First-principles data

Crystal	Symmetry	Functional	E_f [eV atom⁻¹]
CaNiSi3	I4mm	DFT-r2SCAN	-0.49
Na2RuBr6	P21/c	r2SCAN+rVV10	-0.99
C10H12O4N2	P-1	r2SCAN+rVV10	-0.39
TlCuUS3	Cmcm	DFT-r2SCAN	-1.19
Nb2V3B6	Cmmm	DFT-r2SCAN	-0.81
ScNbGe	I4/mmm	DFT-r2SCAN	-0.70
MnRh2Zn	P4/mmm	DFT-r2SCAN	-0.45
Rb2WCl4F2	C2/m	r2SCAN+U+rVV10	-2.12